| crystal | case | functional | remark | result |
|---|---|---|---|---|
| aqueous acid–base equilibrium [Si(C3H2O4)(C3H3O4)(OH)(H2O)2] ⇌ [Si(C3H2O4)2(OH)(H2O)]⁻ + H⁺ + H2O | ligand, in any protonation state: malonate | LC-ωPBE-D3(BJ)/SMD//B3LYP-D4 with no outer waters and a literature proton hydration energy | the same calculation in ωB97M-V/SMD missed its lab check; the method's mean absolute error on like measurements is 4.1 log units | pKa (25 °C) -6.3 |
| solution-phase equilibrium [VO(O2)(H2O)4]⁺ ⇄ [VO(O2)(OH)(H2O)3] + H⁺ (solvent: water) | ligand, in any protonation state: peroxide | LC-ωPBE-D3(BJ)/SMD//B3LYP-D4 with no outer waters and a literature proton hydration energy | the same calculation in ωB97M-V/SMD missed its lab check; the method's mean absolute error on like measurements is 4.1 log units | pKa (25 °C) 3.6 |
| the aqueous equilibrium [Ag(C3H4N2)(H2O)3]⁺ ⇌ [Ag(C3H4N2)(OH)] + 2 H2O + H⁺ | ligand, in any protonation state: pyrazole | ωB97M-V/SMD//B3LYP-D4 with no outer waters and a literature proton hydration energy | this method missed its lab check; the method's mean absolute error on like measurements is 4.1 log units | pKa (25 °C) 7.4; ΔrG⦵(25 °C) 42.3 kJ/mol |
| reaction [In(H2PO4)(H2O)5]²⁺ ⇌ [In(HPO4)(H2O)5]⁺ + H⁺ in aqueous solution | ligand, in any protonation state: phosphate | r2SCAN-D4/SMD//B3LYP-D4 with no outer waters and a literature proton hydration energy | the same calculation in ωB97M-V/SMD missed its lab check; the method's mean absolute error on like measurements is 4.0 log units | pKa (25 °C) -0.2 |